First-principles data

PET-OMAD-S (machine-learned potential) gives the Mg-Zr compound Mg₃Zr (space group P4/mmm) a bulk elastic modulus of 47 GPa.

revTPSS gives Si₄Ge₂SnC (space group Cm) a density of electronic states g(E) within roughly 0.4 eV on either side of the Fermi level of 0.180 states/eV per atom.

r²SCAN+rVV10 gives KCu2VO4 (space group I-42m) a calculated bandgap of 0.60 eV.

GGA-PBEsol predicts that the Sc-Ag-Al-Ga compound Sc₄Ag₄Al₃Ga (space group Imm2) has a formation enthalpy of -0.43 eV atom⁻¹.

MACE-MPA-0 (machine-learned potential) predicts that the Hf-Pd-Ag compound Hf₂PdAg (space group P4/mmm) has a lowest zone-center optical phonon frequency (negative if imaginary) of 65.06 cm^-1.

HSE gives the zinc cadmium oxide Zn₂CdO₃ (space group Immm) a calculated bandgap of 1.81 eV.

GAM gives the Ti-Mn-Fe compound Ti₃Mn₂Fe (space group P4/mmm) (remark: doubtful) a lowest zone-center optical phonon frequency (negative if imaginary) of 112.7 cm^-1.

r²SCAN gives the potassium gold phosphide KAu₂P₂ (space group I4/mmm) a volume of 19.8 Å3/atom.

r²SCAN+SOC predicts that Nb₂MoCN₂ (space group Amm2) has a volume of 10.8 Å3/atom.

BEEF-vdW predicts that the strontium platinum tungsten oxide SrPtWO₆ (space group P312) has a formation enthalpy of -1.90 eV atom⁻¹.

HSE gives Pt3Al (space group Pm-3m) (-2.25% uniaxial strain along [111], other dimensions held) (remark: without LO-TO splitting) a highest Γ-point phonon frequency of 239 cm^-1.

r²SCAN predicts that Al₄N₃As (space group Pmm2) has a lattice parameter a of 3.243 Å, a b of 6.824 Å, a lattice constant c of 4.572 Å, a ρ of 3.691 g/cm^3 and a mean nearest-neighbor separation of 1.974 Å.

r²SCAN predicts that the vanadium iron fluoride VFeF₆ (space group R-3) has a largest local spin magnetic moment μ_spin of 4.099 μB.

HISS gives TlInZnSiTe₄ (space group I222) a volume of 30.7 Å3/atom.

HSE predicts that L11 CuNi (remark: doubtful; without LO-TO splitting) has a highest Γ-point phonon frequency of 251 cm^-1.

HSE predicts that InGa₂AlN₂As₂ (space group Pm) (on the lattice of InGa2AlN2P2) has a calculated bandgap of 0.00 eV.

GGA-PBEsol gives the lanthanum copper phosphide LaCuP (space group P6₃/mmc) an elastic tensor component C44 of 69.75 GPa, an intraband plasma frequency ωp (isotropic average) of 3.368 eV, a bare in-plane plasma frequency ωp,ab of 3.753 eV, an intraband plasma energy for polarisation parallel to the c axis of 2.422 eV, a product of resistivity and electron mean free path, averaged over directions of 13.83 10⁻¹⁶ Ω m² and a bulk resistivity × MFP, basal plane of 11.77 10⁻¹⁶ Ω m².

LAK gives the aluminum indium antimonide Al₃InSb₄ (space group P-43m) a formation enthalpy of -0.26 eV atom⁻¹.

r²SCAN predicts that the potassium cobalt oxide KCoO₂ (space group P4/nmm) (-2% biaxial strain in the (001) plane) (remark: not the ground state) has a lowest zone-center optical phonon frequency (negative if imaginary) of 101.0 cm^-1.

MS2 predicts that the Ca-Mg-Ag-Y compound CaMgAgY (space group F-43m) (+2.4% uniaxial strain along [110]) has a calculated bandgap of 0.00 eV.

r²SCAN predicts that Ca₄AsSeSCl (space group I-4m2) (+1% uniaxial strain along [100], other dimensions held) has a mean nearest-neighbor separation of 2.871 Å, a minimum distance from Se to its nearest neighbors of 2.920 Å and a maximum first-shell Se–neighbour separation r_max of 3.041 Å.

PET-MAD-S 1.6 (machine-learned potential) predicts that BaLu2As2 (space group I4/mmm) has a lowest zone-center optical phonon frequency (negative if imaginary) of 45.60 cm^-1.

r²SCAN predicts that the gallium aluminum antimonide GaAl₇Sb₈ (space group P3m1) has a lattice parameter a of 4.351 Å, a lattice constant c of 28.68 Å, a ρ of 4.353 g/cm^3 and a mean nearest-neighbor separation of 2.670 Å.

vdW-DF-cx gives the vanadium selenide V₃Se₂ (space group I4/mmm) (remark: doubtful: it includes the strain energy of another functional's geometry) a formation enthalpy of -0.54 eV atom⁻¹.